When a Pb_Sn center in Sn₂Be₂P₃As (C2) (1 of 12 replaced) is calculated with DFT-LDA (remark: doubtful: it includes the strain energy of another functional's geometry), the substitutional energy is 0.8 eV.
When Cd substituting for Nb in C15 NbCr2 (Fd-3m) (1 in 8) is calculated with PET-OMAD-S (machine-learned potential), the substitutional energy is 1.1 eV.
When Zr substituting for Ti in La3TiSb5 (P63/mcm) (1 in 4) is calculated with r²SCAN+rVV10, the substitutional energy is -0.6 eV.
When Nb substituting for V in V2WFe (Fm-3m) (1 in 16) is calculated with r2SCAN meta-GGA, the substitutional energy is 0.6 eV.
We ran HSE06 hybrid DFT on Cd substituting for Ga in CaAg2Ga2 (I4/mmm) (1 in 18) and found that its substitutional energy is 0.4 eV.
When a Ta_Zr center in In₉Zr₂ (P3̄m1) (1 of 6 replaced) is calculated with DFT (PBEsol), the substitutional energy is 2.1 eV.
When an Au_Bi center in Bi₂SrO₆ (P3̄1m) (1 of 6 replaced) is calculated with DFT (PBEsol), the substitutional energy is 3.0 eV.
When a Ga_Al center in AlNbZrC (P6₃mc) (1 of 8 replaced) is calculated with DFT (PBEsol), the substitutional energy is -0.2 eV.